DFT results

compound, system, theory, result
second transition state in the aqueous oxidation of the Si-H bond of Si(OSiH3)(SiH3)2-H (a cluster model of silicon's native oxide) by peracetic acid, "3 further explicit waters, etchant at 1 mol/L, multistep oxidation; at this point: H-O forms, Si-H breaks, O-O breaks and H transfer", B3LYP-D4/C-PCM, Si–H distance to the leaving group 1.590 angstrom; imaginary frequency (absolute value) 463 cm-1
first intermediate in the aqueous cleavage of the Si-H bond of Si(GeH3)(SiH3)(OH)-H (a cluster model of SiGe) by F⁻, "3 further explicit waters, etchant at 1 mol/L, associative path; at this point: adduct", B3LYP-D4/C-PCM, Si–H distance to the leaving group 1.491 angstrom; new Si–F bond length 1.809 angstrom; angle θ between the newly formed bond and the bond to the leaving group (LG) 89 °
intermediate in the aqueous cleavage of the Si-H bond of Si(SiH3)(NH2)(OH)-H (a cluster model of silicon with nitrogen) by HF, "3 further explicit waters, etchant at 1 mol/L, associative path; at this point: adduct", B3LYP-D4/C-PCM, Si–H distance to the leaving group 1.514 angstrom; new Si–F bond length 1.705 angstrom; angle θ between the newly formed bond and the bond to the leaving group (LG) 95 °
"second intermediate in the aqueous cleavage of the Si-H bond of Si-H at a corner of a ten-atom cage cut from silicon and capped with H, as on a (111) face (a cluster model of silicon) by F⁻", "3 further explicit waters, etchant at 1 mol/L, associative path; at this point: with the bond broken and a new group on the center", B3LYP-D4/C-PCM, Si–H distance to the leaving group 3.132 angstrom; new Si–F bond length 1.658 angstrom; angle θ between the newly formed bond and the bond to the leaving group (LG) 112 °